Task: estimate the rev-vdW-DF2 result for an atomic O adlayer on the Si/Ti-terminated Ti$_5$Si$_3$(0001) surface (10.4 O/nm²) (remark: this method missed its lab check on pure metals; metastable, as a structure with one of the layer's atoms under the surface lies lower).
Answer: mean adsorption energy per O atom (O taken from gaseous H2O minus H2, negative if exothermic) -1.71 eV

Q: What does BEEF-vdW on rescaled rev-vdW-DF2 geometries give for a layer of atomic O on the Al/Co-terminated CoAl(110) surface (4.4 O atoms/nm²) (remark: the same calculation in rev-vdW-DF2 missed its lab check on pure metals)?
A: The mean adsorption energy per O atom (O taken from gaseous H2O minus H2, negative if exothermic) is -0.94 eV.

Task: estimate the rev-vdW-DF2 result for the Al-terminated NiAl(100) surface covered by a layer of O atoms (10.6 O/nm²) (remark: this method missed its lab check on pure metals; the clean slab may be magnetic; the layer reconstructs the surface, and other reconstructions may be lower; metastable, as a structure with a displaced host atom lies lower).
Answer: mean adsorption energy per O atom (O taken from gaseous H2O minus H2, negative if exothermic) -2.00 eV

Q: What does rev-vdW-DF2 give for an atomic O adlayer on the Co/Si-terminated CoSi$_2$(110) surface (9.9 O/nm²) (remark: this method missed its lab check on pure metals)?
A: The mean adsorption energy per O atom (O taken from gaseous H2O minus H2, negative if exothermic) is -1.25 eV.